DFT results

Task: estimate the RPBE result for Zn at the coincidence-lattice interface between Cu(111) and Si-terminated 3C-SiC(111) (one solute atom per 0.72 nm², matched at 13:9 surface cells, rotated by 13.9°, SiC strained by -1.4% and -1.4%) (remark: the same calculation in r2SCAN missed its lab check; an idealized interface, with no sites tried inside the SiC; the conductor would break within itself first).
Answer: Rice-Wang embrittlement energy per solute atom, signed negative for embrittlers and positive for cohesion enhancers, solute ending up on the Cu fracture surface -0.18 eV

Task: estimate the PBE0-D3(BJ) result for the gas-phase reaction ScCp2(OtBu) → ScCp2 + OtBu.
Answer: Sc-O bond length to the leaving ligand in the reactant 1.870 angstrom, total Wiberg-Mayer bond order to the dissociating ligand 0.94, reciprocal of the compliance constant of the bond that breaks 314 N/m, sum of Bader atomic charges over the leaving ligand in the reactant -0.68 e and electronic dissociation energy to frozen fragments 470 kJ/mol

Q: What does DFT-LDA give for polar orthorhombic ZrO2 (space group 29) with cation-site Mg at 3.12% and compensating O vacancies on 1.56% of the O sublattice ((001) film at 0% biaxial strain, one quasi-random Zr31MgO63 cell, uniform polarization reversal with the polar and spacer layers swapping roles) (remark: not checked against measurements)?
A: The energy barrier for polarization reversal is 39.4 meV per formula unit, the energy of the switched state relative to the initial state, with the dopant sites unchanged is 20.7 meV per formula unit and the Psp (half the switching charge along c) is 52.0 μC cm⁻².

Q: What does DLPNO-CCSD(T)/CBS//B3LYP-D4 plus ωB97M-V/SMD solvation give for the aqueous reaction H2O + GeH(GeH3)3 → H2 + Ge(OH)(GeH3)3 (undissociated molecules at 1 mol/L in pure water, no explicit solvent) (remark: checked against only a few measurements)?
A: The ΔG of reaction (25 °C) is 12.6 kJ/mol.

Task: estimate the DFT-LDA result for perovskite-phase SrTiO3 with La occupying 1 of the Sr sites and Al occupying 1 of the Ti sites in 4 formula units (lowest arrangement found, (001) film clamped to the lattice of SrRuO3, space group P1) (remark: not checked against measurements; for one orientation of the dopants).
Answer: strain energy E_strain relative to the zero-stress cell 20.6 meV per formula unit, average in-plane normal stress (positive in tension) 3.9 GPa and in-plane biaxial strain (tensile positive) 1.01 %

Task: estimate the transition-state theory on r2SCAN+rVV10 result for one NH3 molecule in amorphous-phase SiO2 (at one cell's bottleneck, in a ring of 9 Si and 9 O atoms, centred 2.48 Å from the nearest atom of the undisturbed glass, closest contact H to O 2.27 Å) (remark: not checked against measurements; a learned potential made the glass; may hold only below about 10^3 Pa; uncertain by an order of magnitude or more; a real film may be far more permeable).
Answer: cell-specific log10 permeability (mol/(m s Pa), dilute gas, T = 25 °C) -15.2

Task: estimate the PBEsol ΔSCF on r2SCAN+rVV10 geometries result for a C atom (bonded to H and 2 C; one of 4 alike) of intact adsorbed benzotriazole on bare α-Al2O3(0001) (coverage 0.73 per nm²) (remark: its lab check passed, but had no case like this; less sure, as electrons probably drifted into a level that the hole pulls down).
Answer: C 1s core-level binding energy (CLBE, from the surface's pre-adsorption vacuum level, aligned to one measured peak) 290.25 eV

Task: estimate the HISS result for Zn on Si's site next to interstitial Li in diamond cubic Si (Fd-3m) (net spin 1 μB at charge 0 and 0 μB at charge -1) (remark: this method missed its lab check).
Answer: acceptor level (0/1-) above Ev 0.38 eV and acceptor level (0/1-) below Ec 1.04 eV

Q: What does DFT (PBEsol) give for a single Co adatom on monolayer 1T-PtSe2 (unreacted with the surface) (remark: the same calculation in r2SCAN+rVV10 missed its lab check; rests on an intact structure that is metastable against reacting with the surface)?
A: The E_bind vs. free atom (> 0 if bound) is 3.07 eV.

Q: What does RPBE//r2SCAN+rVV10 give for the etch step *MoCl3 + *Cl → MoCl4(g) (the Mo is an adatom, and takes Cl from the terrace) on Mo(110) with 0.9×10¹⁴ cm⁻² Cl adsorbed on the terrace (1.12 nm² cell) (remark: not checked against measurements; the open-shell product is less sure)?
A: The E_des (from the most stable adsorbed form found) is 3.57 eV.

Task: estimate the LAK ΔSCF on r2SCAN geometries result for a Hf atom (bonded to 7 O at 2.09 to 2.27 Å; 2.3 Å from the defect's centre; 2.8 Å into the orthorhombic Hf0.5Zr0.5O2 from the electrode's outer plane that the polarization points away from) at an O vacancy (3.9 Å into the orthorhombic Hf0.5Zr0.5O2 from the electrode's outer plane that the polarization points away from) in a stack of orthorhombic Hf0.5Zr0.5O2 MIM structure (W(001) electrodes, O excess of 6.0 atoms/nm²) (remark: atoms' shifts narrowly missed their lab check; one small model of the interface; the stack has a lower, rebuilt form; includes a wider rearrangement of the stack; a final state screened by an electron from the metal, up to 1 eV under the poorly screened one; the frozen core made Hf's shifts 21% too large in test molecules).
Answer: Hf 4f BE shift vs. the same atom without the defect -0.03 eV

Q: What does RPBE + a Boltzmann size-effect model give for LiCu2Si (Fm-3m) (averaged over orientations, single crystal with fully diffuse surfaces) (remark: not checked against measurements; its bulk resistivity comes from a calculation that missed its lab check)?
A: The ρ_film (5 nm, 295 K) is 14.5 μΩ-cm, the ρ_film (10 nm, 295 K) is 10.4 μΩ-cm, the ρ_film (20 nm, 295 K) is 8.20 μΩ-cm and the ρ_film (50 nm, 295 K) is 6.79 μΩ-cm.

Task: estimate the ωB97M(2)//PBE0-D3(BJ) result for the gas-phase reaction ZnCl(OMe) → ZnCl + OMe (remark: not checked against measurements).
Answer: bond dissociation enthalpy, ΔH_298 343.6 kJ/mol

Q: What does r2SCAN+rVV10//rev-vdW-DF2 give for cleavage of hydrogen from surface-bound CNH2, with CNH and H both staying adsorbed, on RuAl(100) terminated by aluminum (remark: the same calculation in rev-vdW-DF2 missed its lab check)?
A: The activation energy from the adsorbed reactant is 1.02 eV.

Task: estimate the ωB97M-V/SMD//B3LYP-D4 result for H3O⁺-assisted cleavage of the Si–O bond by HF in water for the Si(OSiH3)(OH)2-OSiH3 cluster model of SiO2 (3 further explicit waters, etchant at 1 mol/L, its parts already together, associative path) (remark: this method missed its lab check).
Answer: ΔG(separated reactants → reactant complex) at 25 °C 33.3 kJ/mol, Gibbs activation energy ΔG‡ of TS1 measured from the separate reactants (3 H transfers with formation of the Si-F bond, 25 °C) 67.7 kJ/mol, ΔG for forming the first intermediate, an adduct, from the separate reactants at 25 °C 19.2 kJ/mol, Gibbs energy ΔG of transition state 2 (transfer of hydrogen) relative to the infinitely separated reactants at 25 °C 53.8 kJ/mol, G_rel of intermediate 2 (adduct, 25 °C, reference: reactants at infinite separation) 45.9 kJ/mol and Gibbs energy ΔG of transition state 3 (hydrogen transfer step) with respect to infinitely separated reactants at 25 °C 48.4 kJ/mol

Q: What does ωB97M-V//ωB97X-D3(BJ) give for gaseous CF2I2 (name: difluorodiiodomethane)?
A: The cation relaxation energy (E_rearranged − E_neutral geometry) is -0.32 eV and the negative-ion energy change on relaxing from the neutral's geometry is -0.96 eV.

Task: estimate the r2SCAN meta-GGA result for the O atom (of those within 4 Å) whose 1s level changes most at interstitial H (charge -1) in amorphous InGaZnO4 (cooled at 270 K/ps) (remark: such values missed their lab check; a learned potential made the glass; some sites aren't minima in HSE06; some sites include a lasting rearrangement of the glass; most sites probably have a lower form).
Answer: average absolute ¹⁷O quadrupole coupling constant C_Q for the 3 sites where O is bonded to 1 In and 2 Ga 5.37 MHz, size of the quadrupole coupling C_Q of ¹⁷O (mean over the 4 sites where it's bonded to 1 In, 1 Ga and 1 Zn) 5.67 MHz and size of the quadrupole coupling C_Q of ¹⁷O (mean over the 4 sites where it's bonded to 1 In, 1 Ga and 2 Zn) 2.68 MHz

Q: What does DFT (PBEsol) give for pseudomorphic Pt on Hf(0001) (remark: the same calculation in r2SCAN+rVV10 missed its lab check on wetting)?
A: The energy cost per film atom of growing monolayer 1 from strain-free bulk metal (negative when wetting is favoured) is -1.19 eV, the ΔE per atom for adding monolayer 2 from unstrained bulk metal is 1.01 eV, the ΔE per atom for adding monolayer 3 from unstrained bulk metal is 0.49 eV, the γ(1 ML/substrate) − γ(bare substrate), with μ_metal = E_bulk is -2.21 J/m^2 and the burial energy per atom of the first monolayer, below the substrate's top layer is 0.18 eV.

Task: estimate the rev-vdW-DF2 result for NH2 adsorbed on CH2CHCH2-precovered Rh(111) with 3.0 CH2CHCH2 per nm² (1.01 nm² cell).
Answer: nearest surface Rh distance from adsorbate N 2.07 angstrom and intramolecular N–H bond length of the adsorbed species 1.02 angstrom

Q: What does ωB97X-D3(BJ) give for gaseous CF3 (name: trifluoromethyl radical)?
A: The ZPE correction is 0.333 eV.

Task: estimate the TASK on r2SCAN geometries result for InGaZnO4 (space group R3m) doped with 1.4×10²¹ cm⁻³ Ge on 11.1% of the Ga sites (crystal with Ga and Zn in separate layers, periodic array of neutral dopants, at the undoped r2SCAN lattice, no spin-orbit coupling) (remark: the same calculation in HSE06 missed its lab check).
Answer: calculated band-gap change ΔEg for jellium electron doping of the pure host to the same carrier concentration -0.034 eV, absorption-edge upshift ΔE (undoped host + jellium, same electron concentration n) 1.243 eV, electron optical effective mass (undoped host, same electron concentration, jellium background) 0.473 m0 and unscreened free-carrier plasma energy of the undoped crystal with as many electrons and a uniform neutralising background 1.99 eV

Task: estimate the B2GP-PLYP-D3(BJ)//ωB97X-D3(BJ) result for the gas-phase dissociative ionization e⁻ + TiF4(OMe2) → TiF4 + Me2O⁺ + 2 e⁻ (remark: not checked against measurements).
Answer: thermochemical threshold at 0 K 10.50 eV

Q: What does DLPNO-CCSD(T)/CBS//B3LYP-D4 plus ωB97M-V/SMD solvation with no outer waters give for the aqueous equilibrium [Cu(H2O)4]⁺ + CH3S⁻ ⇌ [Cu(CH3S)(H2O)2] + 2 H2O (ligand, in any protonation state: methanethiolate) (remark: the same calculation in ωB97M-V/SMD missed its lab check; the method's mean absolute error on like measurements is 9.5 log units)?
A: The log K for binding at 25 °C is 23.8.

Q: What does HSE06 hybrid DFT give for the P21/c monoclinic phase of HfO2 with Ti dopants occupying 18.8% of cation sites (stress-free, one quasi-random Hf26Ti6O64 cell) (remark: not checked against measurements)?
A: The calculated E_gap (counting any defect levels) is 4.69 eV.

Q: What does r2SCAN ΔSCF on r2SCAN+rVV10 geometries give for an S atom (in C2H5S; bonded to C, and to 2 Cu of the surface) of the adsorbed product of the step EtSH → SEt* + H* (EtSH dissociates at a bond to H) on clean Cu(111) (coverage 1.14 per nm²) (remark: not checked against measurements; the product may have lower forms)?
A: The core-level S 2p3/2 binding-energy shift (relative to S bonded to H and C in gaseous EtSH, after adding the adsorbate-free surface's work function) is -2.68 eV, the initial-state part of the S 2p3/2 shift (relative to S bonded to H and C in gaseous EtSH, after adding the adsorbate-free surface's work function) is 0.99 eV and the final-state (screening) part of the S 2p3/2 shift (relative to S bonded to H and C in gaseous EtSH, after adding the adsorbate-free surface's work function) is -3.67 eV.

Task: estimate the harmonic transition-state theory on RPBE//rev-vdW-DF2 result for the step in which adsorbed NH2 and adsorbed O react to give adsorbed NH and adsorbed OH on Co(0001).
Answer: log10 of the forward rate coefficient in s⁻¹ per surface site at 200 °C, for unit coverages of the reactants 4.7, log10 of the forward rate coefficient in s⁻¹ per surface site at 300 °C, for unit coverages of the reactants 6.1, log10 of the forward rate coefficient in s⁻¹ per surface site at 400 °C, for unit coverages of the reactants 7.1 and log10 of the reverse rate coefficient in s⁻¹ per surface site at 300 °C, for unit coverages of the reacting species 5.6

Task: estimate the r2SCAN+rVV10 result for a slab model of the monoclinic HfO2 (001) surface (P21/c, free-standing, 6 cation layers) (with 2 NH3 taken up on each face per 26 Å² cell) (remark: not checked against measurements; the lowest empty level may be a vacuum state; sensitive to the arrangement of H; the k-mesh can miss a band edge).
Answer: depth of the conduction band minimum below the vacuum level, averaged over both faces 0.58 eV and calculated E_gap (counting any surface states) 3.78 eV

Task: estimate the RPBE//r2SCAN+rVV10 result for the etch step (*Ge)(*GeH)(*Si)SiH + H2O(g) + H2O(g) → (*Ge)(*GeH)(*Si)Si(OH) + H2(g) + H2O(g) (H2O replacing H, with a second H2O as the proton's relay) on 2×1-reconstructed Si0.5Ge0.5(100) surface, one H per dimer atom (at a site where one Si atom starts bonded to H at 1.49, Si at 2.36, Ge at 2.40, Ge at 2.45 Å, 1.22 nm² cell) (remark: not checked against measurements; one random arrangement of the alloy).
Answer: joint adsorption energy of both molecules prior to reaction, with negative values for bound states 0.11 eV, overall reaction energy, separated reactants to separated products -0.41 eV, reaction energy with products still adsorbed, relative to the separated reactants -0.32 eV and E_des of both gaseous products -0.09 eV

Q: What does TASK on r2SCAN geometries give for rhombohedral (R3m) InGaZnO4 in which 6.25% of the Ga is replaced by Y ([Y] = 7.7×10²⁰ cm⁻³) (crystal with Ga and Zn in separate layers, periodic array of neutral dopants, at the undoped r2SCAN lattice, no spin-orbit coupling) (remark: not checked against measurements)?
A: The VBM energy of the doped crystal relative to the pristine VBM, after alignment at the host cores is 0.011 eV, the VBM spectral weight is 98 %, the Y share of the VB edge is 0.1 %, the shift of the conduction band minimum on doping, referenced to the host atomic cores is 0.080 eV, the band-unfolding weight of the CBM state is 96 % and the Y contribution to the conduction band minimum is 0.6 %.

Q: What does ωB97M-V//ωB97X-D3(BJ) give for the gas-phase ligand exchange Si(CH3)4 + Si2H6 → SiH(CH3)3 + CH3SiH2SiH3 (remark: not checked against measurements)?
A: The activation enthalpy at 298 K relative to the separated reactants on the singlet surface is 293.7 kJ/mol.

Q: What does rev-vdW-DF2 give for the reaction SiH3N(CH3)2* → SiH2N(CH3)2* + H* on Si-terminated IrSi(011) (axes b < a < c) (remark: this method missed its lab check; it probably has a faster way to split; the saddle is mainly another motion than the bond's breaking)?
A: The Ea,app (from the gas-phase reactant) is -1.43 eV.

Task: estimate the ωB97M-V without VV10//ωB97X-D3(BJ) result for gaseous TiCl3(OMe) (name: trichloro(methoxo)titanium) (remark: not checked against measurements).
Answer: orientationally averaged static electronic polarizability 14.7 Å^3